Relaxed structures from a DFT study of the ligand transfer F* + SiBr4 → Br* + SiFBr3, which hands Br to a top Hf atom (originally bonded to 5 F and 3 O) on fluorinated monoclinic HfO2(-111), with 18.3 F per nm²

They can include metastable forms and reference structures, such as a clean host or a free molecule. Learned potentials proposed many of the starting structures, and made any amorphous part.

A slab (Br4F48Hf36O48Si), relaxed in r2SCAN+rVV10 with the first 48 atoms held:
137
Lattice="11.8704 0 0 -4.9449 11.0328 0 0 0 27.5" pbc="T T F"
F 9.338 1.95 6.002
F 3.736 5.632 6
F -1.868 9.308 6
F 6.496 1.331 6.55
F 0.893 5.012 6.549
F 7.156 8.689 6.55
F 2.478 2.904 6.79
F 8.741 6.584 6.793
F 3.136 10.257 6.793
F -0.059 2.375 6.91
F 6.208 6.051 6.912
F 0.603 9.726 6.913
F 7.902 3.656 7.112
F 2.297 7.333 7.113
F -3.308 11.009 7.113
F 10.588 0.273 7.436
F 4.982 3.952 7.436
F -0.624 7.63 7.437
O 4.238 0.622 7.831
Hf 9.644 2.478 7.787
O -1.368 4.301 7.831
Hf 4.039 6.155 7.787
O 4.898 7.978 7.832
Hf -1.566 9.832 7.786
Hf 6.326 0.195 8.047
Hf 0.721 3.875 8.045
Hf 6.986 7.552 8.046
Hf 3.796 2.488 8.232
Hf -1.809 6.166 8.234
Hf 4.457 9.844 8.233
F 8.348 0.873 8.5
F 2.743 4.551 8.499
F -2.862 8.229 8.502
Hf 0.484 0.349 8.714
Hf 6.749 4.027 8.713
Hf 1.143 7.705 8.713
F 1.806 2.053 8.871
O 5.873 2.157 8.941
F 8.072 5.729 8.873
O 0.267 5.835 8.941
F 2.467 9.407 8.875
O 6.533 9.512 8.942
O -0.677 2.062 9.205
O 5.588 5.74 9.205
O -0.017 9.419 9.206
O 8.494 3.226 9.455
O 2.889 6.904 9.455
O -2.716 10.583 9.456
O 3.811 2.912 10.171
O -1.794 6.592 10.171
O 4.472 10.267 10.173
O 6.604 0.203 10.483
O 0.995 3.879 10.477
O 7.26 7.559 10.479
O 0.211 0.251 10.816
O 6.477 3.927 10.816
O 0.87 7.606 10.815
Hf 5.502 1.972 11.09
Hf -0.102 5.65 11.088
Hf 6.164 9.326 11.09
O 4.211 0.42 11.268
Hf -0.293 2.311 11.298
O -1.396 4.097 11.265
Hf 5.971 5.988 11.296
O 4.871 7.774 11.273
Hf 0.368 9.666 11.298
O 9.631 1.684 11.537
Hf 8.53 3.472 11.512
O 4.024 5.36 11.533
Hf 2.923 7.146 11.513
O -1.578 9.04 11.536
Hf -2.681 10.827 11.514
Hf 8.345 0.128 11.719
Hf 2.736 3.808 11.715
Hf -2.867 7.487 11.715
O 1.76 1.852 11.988
O 8.023 5.53 11.983
O 2.422 9.201 11.989
O 7.246 1.902 12.341
O 1.637 5.579 12.332
O -3.965 9.259 12.333
O 4.432 2.866 12.638
O -1.176 6.539 12.637
O 5.093 10.216 12.644
O -0.256 2.567 13.352
O 5.996 6.221 13.352
O 0.4 9.911 13.351
O 2.652 0.053 13.607
O 8.914 3.734 13.605
O 3.303 7.391 13.61
F 0.169 0.06 13.926
O 2.368 3.623 13.856
F 6.437 3.727 13.941
O -3.24 7.297 13.851
F 0.826 7.405 13.936
O 3.027 10.966 13.852
Hf 1.491 1.761 14.088
Hf 7.754 5.439 14.083
Hf 2.15 9.109 14.088
F 5.49 1.219 14.309
F -0.112 4.899 14.316
F 6.159 8.558 14.303
Hf 4.445 3.285 14.576
Hf -1.164 6.96 14.575
Hf 5.111 10.636 14.578
Hf 7.524 1.898 14.738
Hf 1.914 5.581 14.759
Hf -3.69 9.254 14.762
O 9.61 1.477 14.917
Hf -1.413 3.303 15.034
O 4.003 5.152 14.976
Hf 4.855 6.977 15.037
O -1.599 8.83 14.959
Hf -0.749 10.656 15.035
F 3.247 1.834 15.382
F -2.361 5.504 15.38
F 3.921 9.171 15.369
F 0.326 2.105 15.694
F 6.604 5.798 15.692
F 0.986 9.465 15.687
F 8.329 3.361 15.911
F 2.706 7.066 15.915
F -2.882 10.739 15.91
F 5.773 2.865 16.013
F 0.169 6.546 16.014
F 6.483 10.187 15.986
F 7.343 0.733 16.218
F 1.747 4.429 16.249
F 8.036 8.09 16.246
F 4.521 0.156 16.816
F -1.078 3.842 16.811
F 5.174 7.499 16.822
Br 9.994 0.871 18.352
Br 2.603 9.296 18.638
Br 6.631 1.684 19.324
Si 8.212 0.181 19.464
Br 3.845 10.941 21.561

A slab (Br4F48Hf36O48Si), relaxed in r2SCAN+rVV10 with the first 48 atoms held:
137
Lattice="11.8704 0 0 -4.9449 11.0328 0 0 0 27.5" pbc="T T F"
F 9.338 1.95 6.002
F 3.736 5.632 6
F -1.868 9.308 6
F 6.496 1.331 6.55
F 0.893 5.012 6.549
F 7.156 8.689 6.55
F 2.478 2.904 6.79
F 8.741 6.584 6.793
F 3.136 10.257 6.793
F -0.059 2.375 6.91
F 6.208 6.051 6.912
F 0.603 9.726 6.913
F 7.902 3.656 7.112
F 2.297 7.333 7.113
F -3.308 11.009 7.113
F 10.588 0.273 7.436
F 4.982 3.952 7.436
F -0.624 7.63 7.437
O 4.238 0.622 7.831
Hf 9.644 2.478 7.787
O -1.368 4.301 7.831
Hf 4.039 6.155 7.787
O 4.898 7.978 7.832
Hf -1.566 9.832 7.786
Hf 6.326 0.195 8.047
Hf 0.721 3.875 8.045
Hf 6.986 7.552 8.046
Hf 3.796 2.488 8.232
Hf -1.809 6.166 8.234
Hf 4.457 9.844 8.233
F 8.348 0.873 8.5
F 2.743 4.551 8.499
F -2.862 8.229 8.502
Hf 0.484 0.349 8.714
Hf 6.749 4.027 8.713
Hf 1.143 7.705 8.713
F 1.806 2.053 8.871
O 5.873 2.157 8.941
F 8.072 5.729 8.873
O 0.267 5.835 8.941
F 2.467 9.407 8.875
O 6.533 9.512 8.942
O -0.677 2.062 9.205
O 5.588 5.74 9.205
O -0.017 9.419 9.206
O 8.494 3.226 9.455
O 2.889 6.904 9.455
O -2.716 10.583 9.456
O 3.811 2.912 10.171
O -1.794 6.592 10.171
O 4.472 10.268 10.173
O 6.603 0.203 10.483
O 0.995 3.879 10.478
O 7.26 7.558 10.478
O 0.211 0.252 10.816
O 6.477 3.927 10.816
O 0.87 7.606 10.815
Hf 5.503 1.973 11.09
Hf -0.102 5.65 11.089
Hf 6.165 9.326 11.09
O 4.211 0.42 11.268
Hf -0.292 2.312 11.298
O -1.396 4.097 11.265
Hf 5.971 5.988 11.296
O 4.871 7.774 11.272
Hf 0.369 9.666 11.298
O 9.631 1.684 11.538
Hf 8.531 3.471 11.512
O 4.024 5.361 11.531
Hf 2.923 7.146 11.513
O -1.578 9.04 11.537
Hf -2.68 10.827 11.514
Hf 8.345 0.127 11.719
Hf 2.737 3.808 11.716
Hf -2.866 7.487 11.714
O 1.76 1.852 11.988
O 8.024 5.531 11.983
O 2.422 9.202 11.988
O 7.246 1.902 12.34
O 1.637 5.579 12.332
O -3.965 9.259 12.331
O 4.433 2.867 12.638
O -1.176 6.539 12.638
O 5.092 10.214 12.644
O -0.257 2.568 13.352
O 5.995 6.22 13.351
O 0.401 9.911 13.351
O 2.651 0.053 13.607
O 8.913 3.734 13.606
O 3.304 7.394 13.61
F 0.169 0.06 13.924
O 2.368 3.623 13.857
F 6.438 3.725 13.945
O -3.241 7.298 13.851
F 0.826 7.403 13.938
O 3.027 10.965 13.852
Hf 1.49 1.761 14.087
Hf 7.753 5.44 14.08
Hf 2.15 9.109 14.088
F 5.489 1.22 14.31
F -0.113 4.899 14.319
F 6.158 8.556 14.303
Hf 4.445 3.284 14.577
Hf -1.165 6.959 14.576
Hf 5.112 10.634 14.579
Hf 7.525 1.895 14.739
Hf 1.914 5.579 14.76
Hf -3.689 9.253 14.764
O 9.611 1.474 14.916
Hf -1.413 3.301 15.035
O 4.003 5.152 14.976
Hf 4.854 6.976 15.037
O -1.598 8.83 14.956
Hf -0.749 10.656 15.035
F 3.247 1.832 15.382
F -2.364 5.504 15.38
F 3.919 9.173 15.373
F 0.325 2.103 15.693
F 6.604 5.8 15.691
F 0.984 9.463 15.686
F 8.335 3.352 15.916
F 2.706 7.064 15.914
F -2.878 10.736 15.911
F 5.771 2.866 16.017
F 0.165 6.549 16.017
F 6.49 10.185 15.982
F 7.337 0.73 16.217
F 8.041 8.09 16.248
F 1.746 4.431 16.252
F 4.522 0.154 16.817
F -1.075 3.843 16.81
F 5.174 7.503 16.821
Br 9.974 0.783 18.34
Br 2.526 9.268 18.645
Br 6.636 1.679 19.33
Si 8.181 0.139 19.464
Br 3.823 10.89 21.557

A slab (BrF47Hf36O48), relaxed in r2SCAN+rVV10 with the first 48 atoms held:
132
Lattice="11.8704 0 0 -4.9449 11.0328 0 0 0 27.5" pbc="T T F"
F 9.338 1.95 6.002
F 3.736 5.632 6
F -1.868 9.308 6
F 6.496 1.331 6.55
F 0.893 5.012 6.549
F 7.156 8.689 6.55
F 2.478 2.904 6.79
F 8.741 6.584 6.793
F 3.136 10.257 6.793
F -0.059 2.375 6.91
F 6.208 6.051 6.912
F 0.603 9.726 6.913
F 7.902 3.656 7.112
F 2.297 7.333 7.113
F -3.308 11.009 7.113
F 10.588 0.273 7.436
F 4.982 3.952 7.436
F -0.624 7.63 7.437
O 4.238 0.622 7.831
Hf 9.644 2.478 7.787
O -1.368 4.301 7.831
Hf 4.039 6.155 7.787
O 4.898 7.978 7.832
Hf -1.566 9.832 7.786
Hf 6.326 0.195 8.047
Hf 0.721 3.875 8.045
Hf 6.986 7.552 8.046
Hf 3.796 2.488 8.232
Hf -1.809 6.166 8.234
Hf 4.457 9.844 8.233
F 8.348 0.873 8.5
F 2.743 4.551 8.499
F -2.862 8.229 8.502
Hf 0.484 0.349 8.714
Hf 6.749 4.027 8.713
Hf 1.143 7.705 8.713
F 1.806 2.053 8.871
O 5.873 2.157 8.941
F 8.072 5.729 8.873
O 0.267 5.835 8.941
F 2.467 9.407 8.875
O 6.533 9.512 8.942
O -0.677 2.062 9.205
O 5.588 5.74 9.205
O -0.017 9.419 9.206
O 8.494 3.226 9.455
O 2.889 6.904 9.455
O -2.716 10.583 9.456
O 3.809 2.864 10.18
O -1.803 6.574 10.167
O 4.455 10.247 10.197
O 6.618 0.193 10.534
O 1.008 3.872 10.474
O 7.218 7.579 10.477
O 0.204 0.256 10.821
O 6.476 3.907 10.817
O 0.862 7.583 10.8
Hf 5.528 1.952 11.087
Hf -0.108 5.644 11.076
O -1.385 4.101 11.242
Hf 6.116 9.348 11.154
O 4.234 0.398 11.349
Hf -0.299 2.305 11.296
Hf 5.955 5.978 11.297
O 4.846 7.763 11.339
Hf 0.362 9.64 11.3
O 9.625 1.704 11.427
O -1.611 9.03 11.448
Hf 8.553 3.495 11.532
O 3.982 5.332 11.492
Hf 2.909 7.121 11.492
Hf -2.687 10.805 11.509
Hf 2.739 3.77 11.704
Hf -2.903 7.501 11.665
Hf 8.395 0.131 11.784
O 7.987 5.558 11.932
O 1.784 1.83 11.998
O 2.411 9.142 11.992
O -3.988 9.28 12.329
O 7.262 1.923 12.385
O 1.572 5.55 12.373
O 4.484 2.871 12.637
O -1.123 6.616 12.628
O 5.071 10.242 12.742
O 5.918 6.105 13.338
O -0.216 2.594 13.36
O 0.269 9.568 13.369
O 9.096 4.047 13.598
O 3.145 7.214 13.623
O -2.327 10.987 13.616
O -3.259 7.307 13.767
O 2.821 10.831 13.814
O 2.436 3.589 13.856
F 0.101 0.109 14.046
F 6.511 3.65 14.023
O 9.359 1.598 14.075
Hf 1.497 1.712 14.084
Hf 7.713 5.456 14.073
Hf 2.071 8.983 14.072
F 5.427 1.016 14.201
F 6.177 8.386 14.224
Hf -1.337 6.861 14.539
Hf 7.435 1.711 14.647
Hf 4.494 3.213 14.569
F -0.227 4.997 14.571
Hf 2.069 5.522 14.626
F 0.727 7.255 14.697
Hf -3.807 9.225 14.779
Hf 4.951 10.823 14.768
O 4.08 5.062 15.018
Hf 10.448 3.129 15.068
Hf 4.864 6.966 15.114
O -1.657 8.722 15.105
Hf -0.831 10.535 15.057
F 3.942 9.059 15.226
F 3.284 1.763 15.344
F 9.236 5.717 15.553
F 0.676 2.552 15.669
F 6.549 5.749 15.709
F 1.083 9.676 15.7
F 8.376 3.094 15.816
F -2.99 10.732 15.9
F 10.598 1.276 16.042
F 5.836 2.523 15.973
F 2.87 6.992 15.953
F 6.387 9.958 15.959
F 8.191 0.455 16.071
F 7.966 8.004 16.215
F 1.65 4.823 16.318
F 4.383 0.053 16.846
F 5.244 7.518 16.868
Br -1.176 4.074 17.449

A slab (Br4F48Hf36O48Si), relaxed in r2SCAN+rVV10 with the first 48 atoms held:
137
Lattice="11.8704 0 0 -4.9449 11.0328 0 0 0 27.5" pbc="T T F"
F 9.338 1.95 6.002
F 3.736 5.632 6
F -1.868 9.308 6
F 6.496 1.331 6.55
F 0.893 5.012 6.549
F 7.156 8.689 6.55
F 2.478 2.904 6.79
F 8.741 6.584 6.793
F 3.136 10.257 6.793
F -0.059 2.375 6.91
F 6.208 6.051 6.912
F 0.603 9.726 6.913
F 7.902 3.656 7.112
F 2.297 7.333 7.113
F -3.308 11.009 7.113
F 10.588 0.273 7.436
F 4.982 3.952 7.436
F -0.624 7.63 7.437
O 4.238 0.622 7.831
Hf 9.644 2.478 7.787
O -1.368 4.301 7.831
Hf 4.039 6.155 7.787
O 4.898 7.978 7.832
Hf -1.566 9.832 7.786
Hf 6.326 0.195 8.047
Hf 0.721 3.875 8.045
Hf 6.986 7.552 8.046
Hf 3.796 2.488 8.232
Hf -1.809 6.166 8.234
Hf 4.457 9.844 8.233
F 8.348 0.873 8.5
F 2.743 4.551 8.499
F -2.862 8.229 8.502
Hf 0.484 0.349 8.714
Hf 6.749 4.027 8.713
Hf 1.143 7.705 8.713
F 1.806 2.053 8.871
O 5.873 2.157 8.941
F 8.072 5.729 8.873
O 0.267 5.835 8.941
F 2.467 9.407 8.875
O 6.533 9.512 8.942
O -0.677 2.062 9.205
O 5.588 5.74 9.205
O -0.017 9.419 9.206
O 8.494 3.226 9.455
O 2.889 6.904 9.455
O -2.716 10.583 9.456
O 3.816 2.913 10.168
O -1.794 6.588 10.169
O 4.47 10.267 10.186
O 6.611 0.209 10.504
O 0.996 3.874 10.465
O 7.262 7.574 10.491
O 0.214 0.246 10.82
O 6.473 3.922 10.818
O 0.869 7.607 10.815
Hf 5.512 1.972 11.094
Hf -0.095 5.642 11.08
Hf 6.144 9.342 11.121
O 4.204 0.423 11.265
Hf -0.3 2.308 11.283
O -1.392 4.093 11.256
Hf 5.975 5.999 11.306
O 4.864 7.778 11.268
Hf 0.372 9.67 11.3
O 9.62 1.687 11.513
Hf 8.527 3.477 11.515
O 4.036 5.358 11.548
Hf 2.923 7.143 11.513
O -1.587 9.039 11.533
Hf -2.673 10.827 11.504
Hf 2.742 3.805 11.703
Hf -2.865 7.469 11.704
Hf 8.367 0.125 11.755
O 1.761 1.854 11.976
O 8.005 5.533 11.979
O 2.431 9.196 11.985
O 1.637 5.569 12.316
O 7.248 1.906 12.372
O -3.973 9.264 12.374
O 4.419 2.851 12.635
O -1.173 6.512 12.629
O 5.124 10.233 12.699
O -0.295 2.488 13.335
O 0.414 9.953 13.334
O 6.028 6.325 13.364
O 2.584 0.034 13.622
O 8.93 3.783 13.578
O 3.281 7.366 13.606
O 2.357 3.617 13.844
O -3.222 7.266 13.836
F 6.396 3.767 13.913
F 0.819 7.403 13.908
O 3.012 10.957 13.885
Hf 1.459 1.771 14.063
Hf 7.743 5.438 14.108
Hf 2.131 9.097 14.067
F 0.15 0.007 14.262
F 5.458 1.221 14.311
F -0.1 4.853 14.288
F 6.171 8.691 14.535
Hf 4.411 3.281 14.571
Hf -1.144 6.935 14.559
Hf -3.569 9.24 14.623
Hf 7.48 1.926 14.736
Hf 1.933 5.58 14.742
O -1.529 8.828 14.732
Hf 5.023 10.673 14.711
O 9.54 1.552 14.868
O 4.026 5.163 14.924
Hf -1.432 3.328 15.031
Hf 4.851 7.002 15.061
Hf -0.738 10.664 15.072
F 3.221 1.805 15.371
F -2.341 5.504 15.399
F 3.846 9.108 15.357
F 0.37 2.271 15.676
F 6.6 5.831 15.708
F 0.972 9.461 15.681
F 8.223 3.472 15.839
F 2.705 7.039 15.918
F 5.748 2.872 16
F 0.225 6.471 15.97
F -2.75 10.595 15.957
F 7.36 0.778 16.236
F 1.829 4.43 16.245
F 8.084 8.16 16.179
F 4.597 0.204 16.827
F -1.237 3.727 16.865
F 5.091 7.403 16.887
Br 5.959 10.607 17.061
F -1.167 8.393 17.289
Si -0.782 8.125 18.819
Br 1.381 8.307 18.974
Br -1.468 6.104 19.241
Br -1.825 9.627 19.993

A slab (Br4F48Hf36O48Si), relaxed in r2SCAN+rVV10 with the first 48 atoms held:
137
Lattice="11.8704 0 0 -4.9449 11.0328 0 0 0 27.5" pbc="T T F"
F 9.338 1.95 6.002
F 3.736 5.632 6
F -1.868 9.308 6
F 6.496 1.331 6.55
F 0.893 5.012 6.549
F 7.156 8.689 6.55
F 2.478 2.904 6.79
F 8.741 6.584 6.793
F 3.136 10.257 6.793
F -0.059 2.375 6.91
F 6.208 6.051 6.912
F 0.603 9.726 6.913
F 7.902 3.656 7.112
F 2.297 7.333 7.113
F -3.308 11.009 7.113
F 10.588 0.273 7.436
F 4.982 3.952 7.436
F -0.624 7.63 7.437
O 4.238 0.622 7.831
Hf 9.644 2.478 7.787
O -1.368 4.301 7.831
Hf 4.039 6.155 7.787
O 4.898 7.978 7.832
Hf -1.566 9.832 7.786
Hf 6.326 0.195 8.047
Hf 0.721 3.875 8.045
Hf 6.986 7.552 8.046
Hf 3.796 2.488 8.232
Hf -1.809 6.166 8.234
Hf 4.457 9.844 8.233
F 8.348 0.873 8.5
F 2.743 4.551 8.499
F -2.862 8.229 8.502
Hf 0.484 0.349 8.714
Hf 6.749 4.027 8.713
Hf 1.143 7.705 8.713
F 1.806 2.053 8.871
O 5.873 2.157 8.941
F 8.072 5.729 8.873
O 0.267 5.835 8.941
F 2.467 9.407 8.875
O 6.533 9.512 8.942
O -0.677 2.062 9.205
O 5.588 5.74 9.205
O -0.017 9.419 9.206
O 8.494 3.226 9.455
O 2.889 6.904 9.455
O -2.716 10.583 9.456
O 3.816 2.913 10.168
O -1.794 6.588 10.169
O 4.471 10.268 10.186
O 6.61 0.209 10.503
O 0.997 3.874 10.466
O 7.262 7.574 10.491
O 0.214 0.246 10.82
O 6.473 3.923 10.818
O 0.869 7.607 10.816
Hf 5.512 1.972 11.094
Hf -0.095 5.642 11.08
Hf 6.143 9.342 11.121
O 4.204 0.423 11.264
Hf -0.3 2.307 11.283
O -1.392 4.093 11.256
Hf 5.975 5.999 11.306
O 4.864 7.778 11.267
Hf 0.371 9.67 11.299
O 9.621 1.688 11.513
Hf 8.528 3.477 11.515
O 4.036 5.358 11.549
Hf 2.923 7.142 11.513
O -1.587 9.038 11.533
Hf -2.674 10.827 11.504
Hf 2.742 3.805 11.703
Hf -2.865 7.469 11.704
Hf 8.367 0.126 11.754
O 1.761 1.854 11.977
O 8.006 5.533 11.98
O 2.431 9.197 11.983
O 1.637 5.568 12.316
O 7.248 1.906 12.37
O -3.974 9.263 12.375
O 4.419 2.851 12.635
O -1.172 6.513 12.63
O 5.123 10.233 12.698
O -0.295 2.485 13.336
O 0.413 9.952 13.332
O 6.028 6.324 13.363
O 2.583 0.032 13.621
O 8.932 3.785 13.577
O 3.282 7.368 13.605
O 2.357 3.615 13.845
O -3.22 7.266 13.837
F 6.397 3.766 13.914
F 0.82 7.403 13.908
O 3.011 10.958 13.886
Hf 1.459 1.769 14.063
Hf 7.744 5.437 14.108
Hf 2.131 9.097 14.065
F 0.15 0.006 14.263
F 5.46 1.22 14.311
F -0.099 4.851 14.288
F 6.17 8.691 14.535
Hf 4.412 3.281 14.57
Hf -1.141 6.935 14.56
Hf -3.57 9.238 14.625
Hf 7.478 1.925 14.74
Hf 1.932 5.577 14.747
O -1.529 8.827 14.741
Hf 5.022 10.672 14.711
O 9.538 1.552 14.87
O 4.027 5.163 14.922
Hf -1.432 3.327 15.031
Hf 4.85 7.002 15.059
Hf -0.739 10.664 15.069
F 3.223 1.802 15.37
F -2.339 5.505 15.4
F 3.845 9.109 15.356
F 0.37 2.272 15.676
F 6.597 5.829 15.706
F 0.972 9.462 15.677
F 8.22 3.474 15.838
F 2.709 7.036 15.919
F 5.746 2.869 16.001
F 0.232 6.466 15.969
F -2.754 10.596 15.956
F 7.358 0.777 16.24
F 1.833 4.425 16.249
F 8.082 8.159 16.18
F 4.592 0.194 16.83
F -1.238 3.727 16.865
F 5.094 7.408 16.884
Br 5.955 10.608 17.063
F -1.154 8.359 17.307
Si -0.697 8.152 18.826
Br 1.448 8.507 18.917
Br -1.2 6.093 19.314
Br -1.822 9.593 20.003

A slab (BrF47Hf36O48), relaxed in r2SCAN+rVV10 with the first 48 atoms held:
132
Lattice="11.8704 0 0 -4.9449 11.0328 0 0 0 27.5" pbc="T T F"
F 9.338 1.95 6.002
F 3.736 5.632 6
F -1.868 9.308 6
F 6.496 1.331 6.55
F 0.893 5.012 6.549
F 7.156 8.689 6.55
F 2.478 2.904 6.79
F 8.741 6.584 6.793
F 3.136 10.257 6.793
F -0.059 2.375 6.91
F 6.208 6.051 6.912
F 0.603 9.726 6.913
F 7.902 3.656 7.112
F 2.297 7.333 7.113
F -3.308 11.009 7.113
F 10.588 0.273 7.436
F 4.982 3.952 7.436
F -0.624 7.63 7.437
O 4.238 0.622 7.831
Hf 9.644 2.478 7.787
O -1.368 4.301 7.831
Hf 4.039 6.155 7.787
O 4.898 7.978 7.832
Hf -1.566 9.832 7.786
Hf 6.326 0.195 8.047
Hf 0.721 3.875 8.045
Hf 6.986 7.552 8.046
Hf 3.796 2.488 8.232
Hf -1.809 6.166 8.234
Hf 4.457 9.844 8.233
F 8.348 0.873 8.5
F 2.743 4.551 8.499
F -2.862 8.229 8.502
Hf 0.484 0.349 8.714
Hf 6.749 4.027 8.713
Hf 1.143 7.705 8.713
F 1.806 2.053 8.871
O 5.873 2.157 8.941
F 8.072 5.729 8.873
O 0.267 5.835 8.941
F 2.467 9.407 8.875
O 6.533 9.512 8.942
O -0.677 2.062 9.205
O 5.588 5.74 9.205
O -0.017 9.419 9.206
O 8.494 3.226 9.455
O 2.889 6.904 9.455
O -2.716 10.583 9.456
O 3.816 2.91 10.17
O -1.794 6.59 10.166
O 4.47 10.27 10.185
O 6.61 0.208 10.505
O 1 3.869 10.468
O 7.259 7.574 10.485
O 0.215 0.248 10.819
O 6.475 3.924 10.818
O 0.869 7.607 10.815
Hf 5.513 1.973 11.094
Hf -0.094 5.642 11.077
Hf 6.142 9.343 11.12
O 4.207 0.422 11.273
Hf -0.298 2.307 11.287
O -1.39 4.094 11.251
Hf 5.973 6 11.304
O 4.862 7.778 11.264
Hf 0.372 9.669 11.301
O 9.623 1.69 11.518
Hf 8.53 3.479 11.516
O 4.035 5.357 11.55
Hf 2.922 7.143 11.514
O -1.587 9.038 11.535
Hf -2.675 10.824 11.504
Hf 2.741 3.804 11.708
Hf -2.868 7.473 11.697
Hf 8.367 0.127 11.755
O 1.767 1.846 11.988
O 8.006 5.541 11.977
O 2.425 9.199 11.988
O 1.637 5.567 12.314
O 7.251 1.909 12.369
O -3.977 9.264 12.369
O 4.424 2.854 12.635
O -1.17 6.52 12.617
O 5.117 10.229 12.695
O -0.282 2.499 13.338
O 0.392 9.919 13.344
O 6.031 6.332 13.361
O 2.59 0.003 13.625
O 8.941 3.802 13.572
O 3.284 7.368 13.604
O -3.206 7.287 13.836
O 2.359 3.614 13.852
F 6.405 3.773 13.913
F 0.824 7.392 13.915
O 3.003 10.955 13.886
Hf 1.464 1.76 14.072
Hf 7.749 5.448 14.102
Hf 2.129 9.092 14.072
F 0.145 0.009 14.24
F 5.467 1.213 14.303
F -0.101 4.868 14.297
F 6.176 8.694 14.53
Hf 4.419 3.286 14.567
Hf -1.142 6.929 14.551
Hf -3.574 9.245 14.645
Hf 7.478 1.92 14.745
Hf 5.021 10.673 14.708
Hf 1.931 5.578 14.753
O 9.54 1.554 14.851
O 4.023 5.165 14.93
O -1.526 8.806 14.905
Hf -1.432 3.329 15.03
Hf 4.852 7.004 15.057
Hf -0.739 10.662 15.072
F 3.234 1.803 15.36
F -2.348 5.515 15.397
F 3.85 9.105 15.353
F 0.37 2.265 15.678
F 6.6 5.829 15.701
F 0.991 9.478 15.692
F 8.236 3.466 15.837
F 2.696 7.044 15.917
F -2.794 10.645 15.949
F 5.756 2.863 15.994
F 0.189 6.504 15.992
F 7.37 0.777 16.245
F 8.058 8.172 16.198
F 1.808 4.438 16.256
F 4.577 0.198 16.827
F -1.219 3.759 16.851
F 5.097 7.408 16.879
Br 5.958 10.616 17.05
